Simulation summary

Compound  Symmetry  Functional  Result
Th2(CN2)N2  I4/mmm  r²SCAN + SOC  VB spin splitting 0.00 meV; valence-band spin-splitting strength α_v 0.00 eV Å; energy separation of the spin-split conduction bands 0.00 meV; linear spin-splitting coefficient of the conduction band 0.00 eV Å
tetragonal LaNiIrSn2  P4/nmm  DFT-r2SCAN  mean atoms-in-molecules (AIM) basin volume for La 21.9 Å³; mean atoms-in-molecules (AIM) basin volume for Ni 17.0 Å³; mean atoms-in-molecules (AIM) basin volume for Ir 23.1 Å³; mean atoms-in-molecules (AIM) basin volume for Sn 21.0 Å³
trigonal MgTiPd2Ga2  P-3m1  DFT-r2SCAN  imaginary part of the interband dielectric function at 0.5 eV 49; imaginary part of the interband dielectric function at 0.75 eV 16; imaginary part of the interband dielectric function at 1 eV 15; imaginary part of the interband dielectric function at 1.25 eV 15; imaginary part of the interband dielectric function at 1.5 eV 23; imaginary part of the interband dielectric function at 2 eV 20
BaUO3  Imma  r²SCAN+U  electron band mass 3.10 m0
trigonal BaUNpS6  P-31c  r²SCAN+rVV10  main component V_zz of the EFG tensor at Ba 1.87 ×10²¹ V/m²; asymmetry parameter of the electric field gradient at Ba 0.01; Ba quadrupolar coupling magnitude 10.7 MHz; maximum barium nuclear quadrupole resonance (NQR) frequency 5.33 MHz; main component V_zz of the EFG tensor at S 0.94 ×10²¹ V/m²; asymmetry parameter of the electric field gradient at S 0.88
orthorhombic Na2PbPa2O7  Imm2  DFT-r2SCAN  calculated E_g (direct) 3.77 eV; bandgap calculated with spin–orbit coupling (SOC) 2.82 eV
LuGa(BO3)2  R-3  DFT-r2SCAN  formation enthalpy -2.83 eV per atom
tetragonal La2Ni3PdGe4  P-4m2  DFT-r2SCAN  Pd quadrupolar coupling magnitude 36.7 MHz; maximum palladium nuclear quadrupole resonance (NQR) frequency 11.0 MHz